Computed values

rhombohedral MgMoCl6 (space group No. 148) was studied in PBEsol, where its formation energy equals -1.23 eV per atom.